r²SCAN gives tetragonal CaTa2Rh3 (space group No. 123) an interband imaginary permittivity ε″ at 3 eV of 19 and an interband imaginary permittivity ε″ at 5 eV of 12.
r²SCAN predicts that monoclinic Ba2PbWO6 (space group No. 12) has a V/N of 16 Å3/atom.
r²SCAN predicts that tetragonal Sc2InSn (space group No. 123) has a magnitude of e²qQ/h at the In site of 328 MHz, a highest pure quadrupole resonance frequency of indium of 54.6 MHz, a Sn-site Vzz of -16.7 ×10²¹ V/m² and a tin electric field gradient (EFG) asymmetry parameter of 0.00.
r²SCAN gives orthorhombic Y4CuS2 (space group No. 63) a mean Y Bader volume of 18.9 Å^3, a mean Cu Bader volume of 36.0 Å^3 and a mean S Bader volume of 27.0 Å^3.
r²SCAN gives Cs2LiAgF6 (space group P-3m1) an average spin moment per Ag atom including induced moments of 2 μB.
r2SCAN+rVV10 gives rhombohedral Ac2IrBr (space group No. 166) a heat of formation of -1.3 eV atom⁻¹.
r²SCAN predicts that Hf6InGa (space group P4/mmm) has an absorption cross section per unit volume of a small sphere in water from 400 to 700 nm of 15 μm²/μm³ and an absorption cross section per unit volume of a small sphere in water from 700 to 1350 nm of 3.9 μm²/μm³.
r2SCAN+rVV10 gives Rb2MgU2Te6 (space group C2/m) an E_hull of 42 meV/atom, a crystal binding energy relative to isolated atoms of 3.87 eV atom⁻¹, a density of 5.56 g/cc and a formation enthalpy with spin-orbit coupling of -1.101 eV atom⁻¹.
r²SCAN predicts that tetragonal CsRb2Ga9 (space group No. 119) has a V/N of 25 Å3/atom.
HSE gives monoclinic NaLi(NO3)2 (space group No. 15) a computed minimum direct band gap of 5.02 eV and a computed band gap including spin-orbit coupling of 5.01 eV.
HSE gives monoclinic Cs2NbCl4F2 (space group No. 12) a computed minimum direct band gap of 2.56 eV.
r²SCAN gives tetragonal ThCu4Al8 (space group No. 139) a plasma energy ħω_p of 4.28 eV, a √⟨v_F²⟩ of 5.49 ×10⁵ m/s, a ρλ of 15.9 ×10⁻¹⁶ Ω m², a minimum plasma frequency of 4.22 eV, an ωp,max of 4.40 eV and an electrical resistivity times electron mean free path (ρ·λ) for transport along the best axis of 14.3 ×10⁻¹⁶ Ω m².
r2SCAN+rVV10 predicts that triclinic C16H20CoMo6N6O22 (space group No. 2) has an electron effective mass me* along the a direction of 2.3 m0 and an effective electron mass along a direction 12° from [010] of 21 m0.
r²SCAN gives monoclinic Mg2AgZnGa (space group No. 11) an absorption cross section per unit volume of a small sphere in water from 400 to 700 nm of 9.1 μm²/μm³ and an absorption cross section per unit volume of a small sphere in water from 700 to 1350 nm of 2.9 μm²/μm³.
HSE gives tetragonal Ba3Sc2O5S (space group No. 123) a computed band gap Eg of 3.8 eV.
r2SCAN+rVV10 predicts that monoclinic C8H14O10S2 (space group No. 4) has a V/N of 9 Å3/atom.